First-principles data

Within ωB97M-V//ωB97X-D3(BJ), the reaction FeI2(CO)3(g) + e⁻ → FeI2(CO)2⁺(g, rearranged) + CO(g) + 2e⁻ (remark: not checked against measurements; a ground state's spin is unsure; spin-contaminated) is found to have a 0 K thermochemical limit for the reaction of 8.80 eV.

SiBr3CH3 adsorbed on the (110) facet of tetragonal-phase MoSi2 terminated by molybdenum and silicon was studied in r2SCAN+rVV10//rev-vdW-DF2 (remark: the same calculation in rev-vdW-DF2 missed its lab check on binding energies), where its Gibbs adsorption energy within the harmonic approximation at 200 °C and 10 Pa equals -0.85 eV, its Gibbs adsorption energy within the harmonic approximation at 300 °C and 10 Pa equals -0.59 eV and its Gibbs adsorption energy within the harmonic approximation at 400 °C and 10 Pa equals -0.33 eV.